Computed values

aluminum arsenide, As vacancy, μ_tot(q = 0) = 1 μB, μ_tot(q = -1) = 0 μB
functional: HSE06
remark: one charge is never the lowest (negative U); such energies were too low in their lab check
vertical transition energy for radiative electron capture, initial charge state 0: 0.32 eV
vertical photoionization energy for electron emission from charge state -1: 1.34 eV
Eem^vert (h⁺ capture, initial q = -1): 0.74 eV
vertical photoionization energy for hole emission from charge state 0: 1.76 eV

amorphous In-Zn oxide (In:Zn = 2:1), In atom (bonded to 6 O; 3.93 Å from the defect) at an O vacancy (charge +2; the missing O was bonded to 4 In; nearest metals In at 2.4 Å, In at 2.4 Å, In at 2.7 Å, In at 2.9 Å and Zn at 3.6 Å)
functional: r2SCAN
remark: not checked against measurements; a learned potential made the glass; without the cell's charged background, about 0.2 eV higher per unit of positive charge; with the core hole its sign may differ
ΔEB(In 1s, initial state) with respect to the pristine-film In average: 0.35 eV
initial-state ΔBE(In 1s) vs. the same atom without the defect: 0.00 eV

4H-silicon carbide, Al–Al complex (Al_Si–Al_Si), 4H polytype, charge -1, spin 1/2, on the hexagonal site of Si and the hexagonal site of Si, about Cs symmetry, nucleus: Si with 4 C at 1.87 to 1.90 Å, 4.77 Å from the atom with the most spin, mean of 2 alike
functional: DD-PBE0 on HSE06 geometries
spin-up minus spin-down electron count in the atom's Voronoi cell: 0.009 electrons

amorphous indium-gallium oxide (1:2 In:Ga), Ga atom (bonded to 4 O; to 5 O without the defect; 3.31 Å from the defect) at an O vacancy with one H 2.3 Å away (charge -1; as H on metal; the missing O was bonded to 1 In and 3 Ga; the metals nearest to the vacant site are Ga at 1.6 Å, Ga at 1.7 Å, Ga at 2.3 Å, In at 2.7 Å and Ga at 3.3 Å)
functional: r2SCAN
remark: such values missed their lab check; a learned potential made the glass; metals trap two of the electrons, and in HSE06 such forms are almost never as stable as charge +1
⁷¹Ga NMR quadrupolar coupling parameter C_Q: -14.2 MHz
electric-field-gradient (EFG) asymmetry η: 0.71